{"formula": "bare RuAl(110)", "case": "C atom (bonded to 2 H and 2 C; C-C 1.50 to 1.52 Å) of intact adsorbed Ru(EtCp)2, coverage 1.00 per nm²", "xc": "r2SCAN on r2SCAN+rVV10 geometries", "remark": "partly dissociated, with a bond stretched by over 18%; at best metastable, as a reacted form is lower", "C Bader charge (ground state) [e]": 0.07, "Bader charge of C with the core hole (hole charge included) [e]": -1.08, "extra electrons in the adsorbate's Bader volumes with the core hole relative to the ground state (overestimate of charge transfer)": 0.69}
{"formula": "β-Ga2O3 (C2/m) with Mo on 4.17% of the Ga sites (1.6×10²¹ cm⁻³)", "case": "periodic array of neutral dopants, site beside 6 O, at the undoped r2SCAN lattice, site symmetry m", "xc": "DFT (r2SCAN)", "remark": "not checked against measurements", "mean bond distance between the molybdenum atom and its first neighbours [Å]": 2.095, "shortest Mo nearest-neighbor distance [Å]": 2.060, "longest bond distance from Mo to its first coordination shell [Å]": 2.134, "shift of Mo away from its nominal lattice site [Å]": 0.03, "net magnetisation per impurity atom [Bohr magnetons]": 3, "average distance from the original host atom to its nearest neighbors before substitution [Å]": 1.998}